Computed values

Compound	Space group	Theory	Result
Mn<sub>2</sub>Hf<sub>3</sub>Si<sub>4</sub>	C2/m, #12	r²SCAN	number of 5d electrons per hafnium atom in filled states 3.3; normalized first moment of the occupied Hf 5d projected density of states about E<sub>F</sub> -2.97 eV; number of 3d electrons per manganese atom in filled states 5.9; normalized first moment of the occupied Mn 3d projected density of states about E<sub>F</sub> -2.49 eV; number of 3p electrons per silicon atom in filled states 3.0; normalized first moment of the occupied Si 3p projected density of states about E<sub>F</sub> -4.09 eV
C12H11CuIN3S2	P-1	r2SCAN+rVV10	number of 3d electrons per copper atom in filled states 9.8; barycentre of the filled part of the Cu 3d band referenced to the valence band edge E<sub>v</sub> -1.08 eV; number of 2p electrons per carbon atom in filled states 2.6; barycentre of the filled part of the C 2p band referenced to the valence band edge E<sub>v</sub> -6.45 eV; number of 2p electrons per nitrogen atom in filled states 3.3; barycentre of the filled part of the N 2p band referenced to the valence band edge E<sub>v</sub> -5.32 eV
LiBaCoF6	P21/c	r2SCAN+U	number of 5p electrons per barium atom in filled states 6.0; barycentre of the filled part of the Ba 5p band referenced to the valence band edge E<sub>v</sub> -8.89 eV; number of 3d electrons per cobalt atom in filled states 6.6; barycentre of the filled part of the Co 3d band referenced to the valence band edge E<sub>v</sub> -4.12 eV; number of 2p electrons per fluorine atom in filled states 5.7; barycentre of the filled part of the F 2p band referenced to the valence band edge E<sub>v</sub> -1.90 eV
RuZr<sub>6</sub>Ge<sub>2</sub>	P-62m, #189	r²SCAN	number of 4d electrons per zirconium atom in filled states 3.0; normalized first moment of the occupied Zr 4d projected density of states about E<sub>F</sub> -1.70 eV; number of 4d electrons per ruthenium atom in filled states 7.3; normalized first moment of the occupied Ru 4d projected density of states about E<sub>F</sub> -2.78 eV; number of 4s electrons per germanium atom in filled states 1.4; normalized first moment of the occupied Ge 4s projected density of states about E<sub>F</sub> -8.75 eV
AgCu<sub>17</sub>Ba<sub>3</sub>P<sub>6</sub>	C2/m, #12	r²SCAN	number of 3p electrons per phosphorus atom in filled states 4.4; normalized first moment of the occupied P 3p projected density of states about E<sub>F</sub> -3.59 eV
W<sub>5</sub>VTa<sub>4</sub>	P4/mmm, #123	r²SCAN	number of 5d electrons per tantalum atom in filled states 4.0; normalized first moment of the occupied Ta 5d projected density of states about E<sub>F</sub> -2.16 eV; number of 3d electrons per vanadium atom in filled states 3.9; normalized first moment of the occupied V 3d projected density of states about E<sub>F</sub> -1.48 eV; number of 5d electrons per tungsten atom in filled states 5.0; normalized first moment of the occupied W 5d projected density of states about E<sub>F</sub> -2.05 eV
zinc-blende GaN	F-43m	r²SCAN	number of 4s electrons per gallium atom in filled states 0.7; barycentre of the filled part of the Ga 4s band referenced to the valence band edge E<sub>v</sub> -7.26 eV; number of 4p electrons per gallium atom in filled states 1.0; barycentre of the filled part of the Ga 4p band referenced to the valence band edge E<sub>v</sub> -3.33 eV; number of 2p electrons per nitrogen atom in filled states 4.2; barycentre of the filled part of the N 2p band referenced to the valence band edge E<sub>v</sub> -2.84 eV
HfY<sub>3</sub>K<sub>3</sub>Se<sub>8</sub>	R-3m, #166	r2SCAN+rVV10	number of 3p electrons per potassium atom in filled states 6.0; barycentre of the filled part of the K 3p band referenced to the valence band edge E<sub>v</sub> -13.26 eV; number of 4d electrons per yttrium atom in filled states 1.8; number of 5d electrons per hafnium atom in filled states 2.5; number of 4p electrons per selenium atom in filled states 4.8; barycentre of the filled part of the Se 4p band referenced to the valence band edge E<sub>v</sub> -1.76 eV
Sn<sub>6</sub>BaTe<sub>8</sub>	P-3, #147	r2SCAN+rVV10	number of 5p electrons per barium atom in filled states 6.0; normalized first moment of the occupied Ba 5p projected density of states about E<sub>F</sub> -14.17 eV; number of 5s electrons per tin atom in filled states 1.8; normalized first moment of the occupied Sn 5s projected density of states about E<sub>F</sub> -6.26 eV; number of 5p electrons per tin atom in filled states 2.0; number of 5s electrons per tellurium atom in filled states 1.8
Ca2PtIn	P4/mmm	r²SCAN	number of 5d electrons per platinum atom in filled states 9.5; normalized first moment of the occupied Pt 5d projected density of states about E<sub>F</sub> -2.82 eV; number of 5s electrons per indium atom in filled states 1.5; normalized first moment of the occupied In 5s projected density of states about E<sub>F</sub> -5.17 eV; number of 5p electrons per indium atom in filled states 2.6; normalized first moment of the occupied In 5p projected density of states about E<sub>F</sub> -1.60 eV
C<sub>6</sub>H<sub>18</sub>FeHgN<sub>4</sub>Sb<sub>2</sub>Se<sub>5</sub>	P-1, #2	r2SCAN+rVV10	number of 2p electrons per carbon atom in filled states 2.8; barycentre of the filled part of the C 2p band referenced to the valence band edge E<sub>v</sub> -7.04 eV; number of 4p electrons per selenium atom in filled states 4.7; barycentre of the filled part of the Se 4p band referenced to the valence band edge E<sub>v</sub> -2.58 eV
Sc<sub>2</sub>YTe	Cmcm, #63	r2SCAN+rVV10	number of 4d electrons per yttrium atom in filled states 2.3; normalized first moment of the occupied Y 4d projected density of states about E<sub>F</sub> -1.40 eV; number of 3d electrons per scandium atom in filled states 1.9; normalized first moment of the occupied Sc 3d projected density of states about E<sub>F</sub> -1.15 eV; number of 5s electrons per tellurium atom in filled states 1.6; normalized first moment of the occupied Te 5s projected density of states about E<sub>F</sub> -12.79 eV
IrTe<sub>6</sub>I<sub>3</sub>	R-3c, #167	r2SCAN+rVV10	number of 5d electrons per iridium atom in filled states 8.1; barycentre of the filled part of the Ir 5d band referenced to the valence band edge E<sub>v</sub> -2.56 eV; number of 5s electrons per tellurium atom in filled states 1.9; barycentre of the filled part of the Te 5s band referenced to the valence band edge E<sub>v</sub> -11.09 eV; number of 5p electrons per tellurium atom in filled states 3.9; barycentre of the filled part of the Te 5p band referenced to the valence band edge E<sub>v</sub> -3.02 eV
Al<sub>2</sub>SbO<sub>6</sub>	P4<sub>2</sub>/mnm, #136	r²SCAN	number of 3p electrons per aluminum atom in filled states 0.6; normalized first moment of the occupied Al 3p projected density of states about E<sub>F</sub> -3.78 eV; number of 5s electrons per antimony atom in filled states 0.7; normalized first moment of the occupied Sb 5s projected density of states about E<sub>F</sub> -8.07 eV; number of 5p electrons per antimony atom in filled states 1.1; normalized first moment of the occupied Sb 5p projected density of states about E<sub>F</sub> -4.65 eV
Sn<sub>4</sub>CuTi	P4/mcc, #124	r²SCAN	number of 3d electrons per titanium atom in filled states 3.0; normalized first moment of the occupied Ti 3d projected density of states about E<sub>F</sub> -1.49 eV; number of 3d electrons per copper atom in filled states 9.7; normalized first moment of the occupied Cu 3d projected density of states about E<sub>F</sub> -3.50 eV; number of 5s electrons per tin atom in filled states 1.6; normalized first moment of the occupied Sn 5s projected density of states about E<sub>F</sub> -6.99 eV
Ba<sub>2</sub>PbO<sub>6</sub>H<sub>6</sub>	R-3, #148	r2SCAN+rVV10	number of 2p electrons per oxygen atom in filled states 5.2; barycentre of the filled part of the O 2p band referenced to the valence band edge E<sub>v</sub> -3.08 eV; number of 1s electrons per hydrogen atom in filled states 0.3; barycentre of the filled part of the H 1s band referenced to the valence band edge E<sub>v</sub> -5.74 eV
CrMo<sub>2</sub>V	P4/mmm, #123	r²SCAN	number of 3d electrons per vanadium atom in filled states 3.9; normalized first moment of the occupied V 3d projected density of states about E<sub>F</sub> -1.92 eV; number of 4d electrons per molybdenum atom in filled states 5.3; normalized first moment of the occupied Mo 4d projected density of states about E<sub>F</sub> -2.58 eV; number of 3d electrons per chromium atom in filled states 5.1; normalized first moment of the occupied Cr 3d projected density of states about E<sub>F</sub> -2.02 eV
B<sub>4</sub>PoO<sub>8</sub>	C2/c, #15	r²SCAN	number of 2p electrons per boron atom in filled states 1.1; barycentre of the filled part of the B 2p band referenced to the valence band edge E<sub>v</sub> -5.99 eV; number of 6p electrons per polonium atom in filled states 1.7; barycentre of the filled part of the Po 6p band referenced to the valence band edge E<sub>v</sub> -4.41 eV; number of 2p electrons per oxygen atom in filled states 4.9; barycentre of the filled part of the O 2p band referenced to the valence band edge E<sub>v</sub> -3.47 eV
BiRhO3	C2/m	r²SCAN	number of 2p electrons per oxygen atom in filled states 4.9; barycentre of the filled part of the O 2p band referenced to the valence band edge E<sub>v</sub> -4.61 eV
HfPdF<sub>6</sub>	Fm-3m, #225	r²SCAN	number of 4d electrons per palladium atom in filled states 8.2; barycentre of the filled part of the Pd 4d band referenced to the valence band edge E<sub>v</sub> -1.06 eV; number of 5d electrons per hafnium atom in filled states 1.4; barycentre of the filled part of the Hf 5d band referenced to the valence band edge E<sub>v</sub> -4.19 eV; number of 2p electrons per fluorine atom in filled states 5.6; barycentre of the filled part of the F 2p band referenced to the valence band edge E<sub>v</sub> -3.30 eV
SnRhMg	F-43m, #216	r²SCAN	number of 4d electrons per rhodium atom in filled states 8.7; normalized first moment of the occupied Rh 4d projected density of states about E<sub>F</sub> -2.37 eV; number of 5s electrons per tin atom in filled states 1.5; normalized first moment of the occupied Sn 5s projected density of states about E<sub>F</sub> -7.69 eV; number of 5p electrons per tin atom in filled states 3.0; normalized first moment of the occupied Sn 5p projected density of states about E<sub>F</sub> -3.03 eV
Mn(PO4)F	P-1	r2SCAN+U	number of 3d electrons per manganese atom in filled states 4.7; barycentre of the filled part of the Mn 3d band referenced to the valence band edge E<sub>v</sub> -4.49 eV; number of 3p electrons per phosphorus atom in filled states 1.0; barycentre of the filled part of the P 3p band referenced to the valence band edge E<sub>v</sub> -5.12 eV; number of 2p electrons per oxygen atom in filled states 5.0; barycentre of the filled part of the O 2p band referenced to the valence band edge E<sub>v</sub> -2.87 eV
TcHfBa<sub>2</sub>O<sub>6</sub>	Fm-3m, #225	r²SCAN	number of 5p electrons per barium atom in filled states 5.9; barycentre of the filled part of the Ba 5p band referenced to the valence band edge E<sub>v</sub> -11.96 eV; number of 5d electrons per hafnium atom in filled states 1.8; barycentre of the filled part of the Hf 5d band referenced to the valence band edge E<sub>v</sub> -4.43 eV; number of 4d electrons per technetium atom in filled states 4.8; barycentre of the filled part of the Tc 4d band referenced to the valence band edge E<sub>v</sub> -3.58 eV
C11H17FN8O3	P-1	r2SCAN+rVV10	number of 2p electrons per nitrogen atom in filled states 3.7; barycentre of the filled part of the N 2p band referenced to the valence band edge E<sub>v</sub> -5.21 eV; number of 2p electrons per fluorine atom in filled states 5.2; barycentre of the filled part of the F 2p band referenced to the valence band edge E<sub>v</sub> -6.78 eV
Fe2Rh6Pd	C2/m	r²SCAN	number of 3d electrons per iron atom in filled states 6.4; normalized first moment of the occupied Fe 3d projected density of states about E<sub>F</sub> -3.65 eV; number of 4d electrons per rhodium atom in filled states 8.2; normalized first moment of the occupied Rh 4d projected density of states about E<sub>F</sub> -2.89 eV; number of 4d electrons per palladium atom in filled states 9.2; normalized first moment of the occupied Pd 4d projected density of states about E<sub>F</sub> -3.58 eV
C12H8Br2S	Pc	r2SCAN+rVV10	number of 2p electrons per carbon atom in filled states 3.1; number of 1s electrons per hydrogen atom in filled states 0.7; barycentre of the filled part of the H 1s band referenced to the valence band edge E<sub>v</sub> -6.34 eV; number of 3p electrons per sulfur atom in filled states 3.8; barycentre of the filled part of the S 3p band referenced to the valence band edge E<sub>v</sub> -4.54 eV; number of 4p electrons per bromine atom in filled states 5.0
W<sub>2</sub>Y<sub>2</sub>O<sub>9</sub>	Pbcn, #60	r²SCAN	number of 4d electrons per yttrium atom in filled states 1.2; barycentre of the filled part of the Y 4d band referenced to the valence band edge E<sub>v</sub> -2.36 eV; number of 5d electrons per tungsten atom in filled states 3.1; barycentre of the filled part of the W 5d band referenced to the valence band edge E<sub>v</sub> -4.79 eV; number of 2p electrons per oxygen atom in filled states 4.8; barycentre of the filled part of the O 2p band referenced to the valence band edge E<sub>v</sub> -2.70 eV
ReCsBr<sub>4</sub>	Pbca, #61	r2SCAN+rVV10	number of 5p electrons per cesium atom in filled states 6.0; barycentre of the filled part of the Cs 5p band referenced to the valence band edge E<sub>v</sub> -7.27 eV; number of 5d electrons per rhenium atom in filled states 5.4; barycentre of the filled part of the Re 5d band referenced to the valence band edge E<sub>v</sub> -3.03 eV; number of 4p electrons per bromine atom in filled states 5.4; barycentre of the filled part of the Br 4p band referenced to the valence band edge E<sub>v</sub> -2.31 eV
WUK<sub>2</sub>O<sub>6</sub>	I4/mmm, #139	r2SCAN+U	number of 5d electrons per tungsten atom in filled states 3.2; barycentre of the filled part of the W 5d band referenced to the valence band edge E<sub>v</sub> -4.94 eV; number of 2p electrons per oxygen atom in filled states 4.8; barycentre of the filled part of the O 2p band referenced to the valence band edge E<sub>v</sub> -3.85 eV
MgAl<sub>2</sub>O<sub>4</sub> (magnesium aluminate)	R3m, #160	r²SCAN	number of 3p electrons per aluminum atom in filled states 0.7; barycentre of the filled part of the Al 3p band referenced to the valence band edge E<sub>v</sub> -3.80 eV; number of 2p electrons per oxygen atom in filled states 5.3; barycentre of the filled part of the O 2p band referenced to the valence band edge E<sub>v</sub> -2.66 eV
Rb2OsCl5F	I4mm	r2SCAN+rVV10	number of 2p electrons per fluorine atom in filled states 5.5; barycentre of the filled part of the F 2p band referenced to the valence band edge E<sub>v</sub> -5.25 eV
Pd14ZnBi	P4/mmm	r²SCAN	number of 4d electrons per palladium atom in filled states 9.3; normalized first moment of the occupied Pd 4d projected density of states about E<sub>F</sub> -2.48 eV; number of 3d electrons per zinc atom in filled states 10; normalized first moment of the occupied Zn 3d projected density of states about E<sub>F</sub> -6.94 eV; number of 6s electrons per bismuth atom in filled states 1.6; normalized first moment of the occupied Bi 6s projected density of states about E<sub>F</sub> -11.74 eV